First-principles data

| crystal | symmetry | system | functional | remark | result |
|---|---|---|---|---|---|
| Al3Cu2 | P-3m1, trigonal | copper-on-aluminum-site plus aluminum monovacancy pair | r2SCAN | not checked against measurements; its lowest form is Cu vacancy plus 2 × Cu on Al's site; a lower path may exist | migration volume in the basal plane 7.9 Å^3; ν* (Vineyard), ⊥ c 0.76 THz; absolute value of the imaginary vibrational frequency at the transition state for diffusion within the basal plane 2.6 THz |
| gas-phase reaction Si(NMe2)3(Me-amd) → Si(NMe2)3 + Me-amd | - | Me-amd: N,N'-dimethylacetamidinato | ωB97M-V//PBE0-D3(BJ) | not checked against measurements | bond dissociation enthalpy (BDE) at 298 K 423.4 kJ/mol; Gibbs energy change on reaction at 298 K and 1 bar 354 kJ/mol; Gibbs energy change on reaction at 500 K and 1 bar 307 kJ/mol; Gibbs energy change on reaction at 700 K and 1 bar 260 kJ/mol |
| V_O with added F near the a-HfO2/a-InGaZn4O7 interface | - | 1.8 Å into the a-InGaZn4O7 from interface 1 | r2SCAN | one site in one model; shallow levels aren't counted | thermodynamically stable charge state for all Fermi levels in the gap of amorphous InGaZn4O7 1 e |
| W(NtBu)2(NMe2)2 adsorbed on bare Mo(110) | - | coverage 0.65 per nm², intact | r2SCAN+rVV10 | partly dissociated, with a bond stretched by over 18%; at best metastable, as a reacted form is lower in r2SCAN+rVV10 | adsorbate net charge from Bader analysis -1.37 e; work function change upon adsorption -1.44 eV |